Simulation summary

Task: estimate the DFT-HSE06 result for SrAu2TiO4 in C2/c, #15.
Answer: calculated minimum direct band gap 2.76 eV, bandgap calculated with spin–orbit coupling (SOC) 2.44 eV, ρ 8.16 g/cm³ and decomposition energy ΔEd (compound minus competing phases) 141 meV atom⁻¹

Task: estimate the DFT-r2SCAN result for Al4SiCN4 in R3m, #160.
Answer: calculated minimum direct band gap 4.21 eV

Task: estimate the DFT-r2SCAN result for ZnBeO2 in I-42d, #122.
Answer: calculated minimum direct band gap 3.37 eV

Task: estimate the DFT-HSE06 result for Sr3Si2As4 in C2/c, #15.
Answer: calculated minimum direct band gap 1.50 eV and bandgap calculated with spin–orbit coupling (SOC) 1.47 eV

Q: What does DFT-HSE06 give for KSi in P-43n, #218?
A: The calculated minimum direct band gap is 1.82 eV, the ρ is 1.78 g/cm³ and the decomposition energy ΔEd (compound minus competing phases) is -57 meV atom⁻¹.

Task: estimate the DFT-HSE06 result for Li4MgO3 in P2/c.
Answer: calculated minimum direct band gap 6.06 eV, ρ 2.25 g/cm³ and decomposition energy ΔEd (compound minus competing phases) 43 meV atom⁻¹

Q: What does DFT-HSE06 give for Mg2Pa2O7 in Fd-3m, #227?
A: The calculated minimum direct band gap is 4.11 eV.

Q: What does DFT-r2SCAN give for LiScSi in F-43m, #216?
A: The calculated minimum direct band gap is 0.98 eV.

Task: estimate the DFT-r2SCAN result for CsZnScTe3 in Cmcm, #63.
Answer: calculated minimum direct band gap 1.30 eV and bandgap calculated with spin–orbit coupling (SOC) 1.06 eV

Q: What does DFT-HSE06 give for Pr2TeSe2 in I-42d, #122 (remark: 4f levels left out)?
A: The calculated minimum direct band gap is 1.87 eV.

Q: What does DFT-HSE06 give for MgZnGaSbN4 in Pc, #7?
A: The calculated minimum direct band gap is 2.23 eV.

Q: What does r2SCANh give for 2H-SiC?
A: The calculated minimum direct band gap is 5.13 eV, the ρ is 3.24 g/cm³ and the decomposition energy ΔEd (compound minus competing phases) is -312 meV atom⁻¹.
In experiments on it, the density is 3.2 g/cm³ (2H wurtzite, single crystal, X-ray density, X-ray diffraction). In experiments on SiC (3C, F-43m), the smallest direct gap is 6.0 eV (298 K).